vdW-DF-cx gives a BaAu2ZnIn(100) slab in I-4m2 (9.0 Å film) a work function Φ of 3.0 eV. HSE06 gives Ru_Sb in a sheet of AgSbGa2S5 (1 in 4) (remark: doubtful) a work function Φ of 4.2 eV. r²SCAN gives a Ti5Sb(010) slab in Cmmm (6.5 Å film) a work function Φ of 4.6 eV. PBEsol gives a V3SiC(110) slab in Cmcm (5.8 Å film) a work function Φ of 3.7 eV.